First-principles data

With r²SCAN+rVV10, we obtain for tetragonal (P42/nmc) ZrO2 doped with La on 6.25% of the cation sites, with compensating vacancies on 1.56% and uncompensated vacancies on 1.56% of the O sites (relaxed lattice parameters and positions (zero stress), one Zr30La2O62 SQS, no configurational averaging) (remark: this method missed its lab check) a ⟨ε^S⟩, static relative permittivity of 48.3, a lowest principal clamped static permittivity ε^S of 21.0, an intermediate principal static dielectric constant at constant strain of 53.7 and a highest principal static relative permittivity at constant strain of 70.3.
With r²SCAN+rVV10, we obtain for polar orthorhombic (Pca21) Hf0.5Zr0.5O2 with Ti on 6.25% of the cation sites ((001)-oriented film at -1% biaxial strain, single Hf15Zr15Ti2O64 special quasirandom structure) (remark: not checked against measurements) a ⟨ε^S⟩, static relative permittivity of 23.9, a κ along the surface normal of the film (static, fixed strain) of 25.2, a mean high-frequency relative permittivity of 5.03, a clamped static relative permittivity along a (long axis) of 20.9, a b-axis static k value at fixed strain of 25.6 and a static dielectric constant parallel to the polarization axis c at constant strain of 25.2.
With r²SCAN+rVV10, we obtain for monoclinic (P21/c) Hf0.5Zr0.5O2 with Si on 6.25% of the cation sites (clamped to the polar phase's (111) plane at -2% biaxial strain, in its own lowest orientation, one quasi-random Hf15Zr15Si2O64 cell) (remark: not checked against measurements; the monoclinic phase is strongly distorted) a ⟨ε^S⟩, static relative permittivity of 22.1, a static permittivity normal to the film at fixed strain, with its long axis at about 55° to the film's normal, its twofold axis at about 55° to the film's normal and the normal within its acute angle of 20.1, a mean high-frequency relative permittivity of 4.65, a lowest principal clamped static permittivity ε^S of 15.9, an intermediate principal static dielectric constant at constant strain of 21.7 and a highest principal static relative permittivity at constant strain of 28.8.
Calculations on O-deficient, La-doped monoclinic Hf0.75Zr0.25O2 (P21/c), 12.5% of cation sites holding La and 3.12% of O sites empty for charge neutrality (relaxed lattice parameters and positions (zero stress), one Hf21Zr7La4O62 SQS, no configurational averaging) with r2SCAN yield a ⟨ε^S⟩, static relative permittivity of 19.6, a lowest principal clamped static permittivity ε^S of 16.9, an intermediate principal static dielectric constant at constant strain of 20.0 and a highest principal static relative permittivity at constant strain of 21.7.
Calculations on the tetragonal (P42/nmc) phase of ZrO2 doped with Sc on 6.25% of cation sites, with 1.56% of the O sites vacant for charge compensation (lattice-matched to the polar phase's (111) plane under -2% biaxial strain, own minimum-energy orientation, cation disorder from a single Zr30Sc2O63 SQS) with LDA (remark: the same calculation in r2SCAN+rVV10 missed its lab check) yield a ⟨ε^S⟩, static relative permittivity of 37.7, a clamped out-of-plane static dielectric constant, with the fourfold axis tilted about 55° from the normal of 47.4, a lowest principal clamped static permittivity ε^S of 21.3, an intermediate principal static dielectric constant at constant strain of 34.1 and a highest principal static relative permittivity at constant strain of 57.5.
Calculations on tetragonal (P42/nmc) Hf0.5Zr0.5O2 (clamped to the polar phase's (111) plane at -3% biaxial strain, in its own lowest orientation, one quasi-random Hf16Zr16O64 cell) with LDA (remark: the same calculation in r2SCAN+rVV10 missed its lab check; the tetragonal cell is distorted, and is tetragonal only on average) yield a ⟨ε^S⟩, static relative permittivity of 21.8, a clamped out-of-plane static dielectric constant, with the fourfold axis tilted about 55° from the normal of 15.2, a lowest principal clamped static permittivity ε^S of 14.5, an intermediate principal static dielectric constant at constant strain of 17.9 and a highest principal static relative permittivity at constant strain of 33.0.
Calculations on monoclinic (P21/c) HfO2 with Mn on 9.38% of the cation sites and compensating vacancies on 4.69% of the O sites (stress-free, one quasi-random Hf29Mn3O61 cell) with LDA yield a ⟨ε^S⟩, static relative permittivity of 17.0, a lowest principal clamped static permittivity ε^S of 15.0, an intermediate principal static dielectric constant at constant strain of 17.7 and a highest principal static relative permittivity at constant strain of 18.3.
With r²SCAN+rVV10, we obtain for HfO2:Ga,P (9.38 and 9.38 cat%, respectively) in the monoclinic P21/c phase (relaxed lattice parameters and positions (zero stress), one Hf26Ga3P3O64 SQS, no configurational averaging) a ⟨ε^S⟩, static relative permittivity of 16.9, a lowest principal clamped static permittivity ε^S of 14.5, an intermediate principal static dielectric constant at constant strain of 16.1 and a highest principal static relative permittivity at constant strain of 20.1.
With PBEsol, we obtain for ZrO2:Si (6.25 cat%) in the monoclinic P21/c phase (relaxed lattice parameters and positions (zero stress), one Zr30Si2O64 SQS, no configurational averaging) a ⟨ε^S⟩, static relative permittivity of 19.5, a lowest principal clamped static permittivity ε^S of 16.8, an intermediate principal static dielectric constant at constant strain of 19.8 and a highest principal static relative permittivity at constant strain of 21.8.
With r2SCAN, we obtain for P21/c monoclinic Hf0.5Zr0.5O2 with 3.12% Y and 3.12% Sc cation-site substitution and 1.56% compensating O-site vacancies (relaxed lattice parameters and positions (zero stress), one Hf15Zr15YScO63 SQS, no configurational averaging) a ⟨ε^S⟩, static relative permittivity of 18.6, a lowest principal clamped static permittivity ε^S of 15.6, an intermediate principal static dielectric constant at constant strain of 19.4 and a highest principal static relative permittivity at constant strain of 20.8.
With PBEsol, we obtain for O-deficient, Ba-doped monoclinic ZrO2 (P21/c), 3.12% of cation sites holding Ba and 1.56% of O sites empty for charge neutrality (lattice-matched to the polar phase's (001) plane under -2% biaxial strain, own minimum-energy orientation, cation disorder from a single Zr31BaO63 SQS) (remark: not checked against measurements) a ⟨ε^S⟩, static relative permittivity of 20.0, an out-of-plane static permittivity at fixed strain, long axis along the film normal and twofold axis in plane of 17.2, a mean high-frequency relative permittivity of 5.33, a lowest principal clamped static permittivity ε^S of 16.8, an intermediate principal static dielectric constant at constant strain of 21.2 and a highest principal static relative permittivity at constant strain of 21.9.
Calculations on polar orthorhombic (Pca21) Hf0.5Zr0.5O2 with Gd on 6.25% of the cation sites and compensating vacancies on 1.56% of the O sites ((001)-oriented film at +1% biaxial strain, single Hf15Zr15Gd2O63 special quasirandom structure) with PBEsol (remark: not checked against measurements) yield a ⟨ε^S⟩, static relative permittivity of 25.5, a κ along the surface normal of the film (static, fixed strain) of 26.5, a mean high-frequency relative permittivity of 5.25, a clamped static relative permittivity along a (long axis) of 22.0, a b-axis static k value at fixed strain of 27.9 and a static dielectric constant parallel to the polarization axis c at constant strain of 26.5.
With LDA, we obtain for the tetragonal (P42/nmc) phase of HfO2 doped with In on 6.25% of cation sites, with 1.56% of the O sites vacant for charge compensation (lattice-matched to the polar phase's (001) plane under -2% biaxial strain, own minimum-energy orientation, cation disorder from a single Hf30In2O63 SQS) (remark: the same calculation in r2SCAN+rVV10 missed its lab check; the tetragonal cell is distorted, and is tetragonal only on average) a ⟨ε^S⟩, static relative permittivity of 26.6, a clamped static out-of-plane κ for a fourfold axis lying in the film plane of 30.3, a lowest principal clamped static permittivity ε^S of 20.7, an intermediate principal static dielectric constant at constant strain of 28.8 and a highest principal static relative permittivity at constant strain of 30.3.
Calculations on ZrO2:Al,Ta (6.25 and 6.25 cat%, respectively) in the monoclinic P21/c phase (lattice-matched to the polar phase's (001) plane under -2% biaxial strain, own minimum-energy orientation, cation disorder from a single Zr28Al2Ta2O64 SQS) with LDA (remark: not checked against measurements) yield a ⟨ε^S⟩, static relative permittivity of 19.1, an out-of-plane static permittivity at fixed strain, long axis along the film normal and twofold axis in plane of 16.0, a mean high-frequency relative permittivity of 5.30, a lowest principal clamped static permittivity ε^S of 15.8, an intermediate principal static dielectric constant at constant strain of 20.3 and a highest principal static relative permittivity at constant strain of 21.0.
With PBEsol, we obtain for Al-substituted perovskite CaTiO3 (1 Al_Ti + 1 H_i per 8 f.u.) (lowest-energy config. found, stress = 0, SG P1, pseudocubic a ≤ b ≤ c, single domain, 0 K, const. strain) (remark: the same calculation in r2SCAN+rVV10 missed its lab check; the cell is polar, so this may be a frozen ferroelectric's response; r2SCAN+rVV10 overestimates undoped CaTiO3's permittivity) an average static permittivity ⟨ε_s⟩ of 171, a zero-frequency relative permittivity along a of 97.0, a b-axis static k value of 208 and a static k value in the c direction of 207.
With r²SCAN+rVV10, we obtain for the tetragonal (P42/nmc) phase of ZrO2 doped with Ca on 3.12% of cation sites, with 1.56% of the O sites vacant for charge compensation (lattice-matched to the polar phase's (111) plane under -3% biaxial strain, own minimum-energy orientation, cation disorder from a single Zr31CaO63 SQS) (remark: this method missed its lab check; the tetragonal cell is distorted, and is tetragonal only on average) a ⟨ε^S⟩, static relative permittivity of 31.4, a clamped out-of-plane static dielectric constant, with the fourfold axis tilted about 55° from the normal of 35.0, a lowest principal clamped static permittivity ε^S of 17.4, an intermediate principal static dielectric constant at constant strain of 35.0 and a highest principal static relative permittivity at constant strain of 41.8.